According to r2SCAN+rVV10, amorphous Ta37La36Hf27 oxide (remark: a learned potential made the glass) has a Cahill-Pohl minimum thermal conductivity at 300 K of 0.77 W m⁻¹ K⁻¹, a Cahill–Pohl κ$_{min}$ in the high-temperature limit of 0.83 W m⁻¹ K⁻¹, a longitudinal elastic wave speed of 4.27 km/s and a shear sound velocity of 2.22 km/s.
At the r2SCAN+rVV10 level, amorphous Ta$_{23.5}$Ba$_{4.6}$Ge$_{2.8}$O$_{69}$ (remark: a learned potential made the glass) shows a Cahill-Pohl minimum thermal conductivity at 300 K of 0.70 W m⁻¹ K⁻¹, a Cahill–Pohl κ$_{min}$ in the high-temperature limit of 0.74 W m⁻¹ K⁻¹, a longitudinal elastic wave speed of 3.77 km/s and a shear sound velocity of 2.09 km/s.
At the r2SCAN+rVV10 level, amorphous GeSbSe (atomic ratio Ge:Sb:Se = 24:37:39) (remark: a learned potential made the glass; its conductivities tend to be high) shows a Cahill-Pohl minimum thermal conductivity at 300 K of 0.32 W m⁻¹ K⁻¹, a Cahill–Pohl κ$_{min}$ in the high-temperature limit of 0.33 W m⁻¹ K⁻¹, a longitudinal elastic wave speed of 2.64 km/s and a shear sound velocity of 1.48 km/s.
According to r2SCAN+rVV10, amorphous Hf$_{19.7}$Si$_{13.7}$O$_{66.7}$ (remark: a learned potential made the glass) has a Cahill-Pohl minimum thermal conductivity at 300 K of 0.89 W m⁻¹ K⁻¹, a Cahill–Pohl κ$_{min}$ in the high-temperature limit of 0.98 W m⁻¹ K⁻¹, a longitudinal elastic wave speed of 4.68 km/s and a shear sound velocity of 2.53 km/s.
According to r2SCAN+rVV10, amorphous GeTeSeS (atomic ratio Ge:Te:Se:S = 50:17:24:9) (remark: a learned potential made the glass; its conductivities tend to be high) has a Cahill-Pohl minimum thermal conductivity at 300 K of 0.37 W m⁻¹ K⁻¹, a Cahill–Pohl κ$_{min}$ in the high-temperature limit of 0.37 W m⁻¹ K⁻¹, a longitudinal elastic wave speed of 2.88 km/s and a shear sound velocity of 1.60 km/s.
According to r2SCAN+rVV10, amorphous SbTeSe (atomic ratio Sb:Te:Se = 17:51:32) (remark: a learned potential made the glass; its conductivities tend to be high) has a Cahill-Pohl minimum thermal conductivity at 300 K of 0.24 W m⁻¹ K⁻¹, a Cahill–Pohl κ$_{min}$ in the high-temperature limit of 0.24 W m⁻¹ K⁻¹, a longitudinal elastic wave speed of 2.19 km/s and a shear sound velocity of 1.18 km/s.
At the r2SCAN+rVV10 level, amorphous B70Si30 oxide (remark: a learned potential made the glass) shows a Cahill-Pohl minimum thermal conductivity at 300 K of 0.86 W m⁻¹ K⁻¹, a Cahill–Pohl κ$_{min}$ in the high-temperature limit of 0.94 W m⁻¹ K⁻¹, a longitudinal elastic wave speed of 4.35 km/s and a shear sound velocity of 2.59 km/s.
According to r2SCAN+rVV10, amorphous SiB$_{0.186}$C$_{0.243}$ (ρ = 2.314 g/cm³) (remark: a learned potential made the glass) has a Cahill-Pohl minimum thermal conductivity at 300 K of 1.2 W m⁻¹ K⁻¹, a Cahill–Pohl κ$_{min}$ in the high-temperature limit of 1.5 W m⁻¹ K⁻¹, a longitudinal elastic wave speed of 8.16 km/s and a shear sound velocity of 4.89 km/s.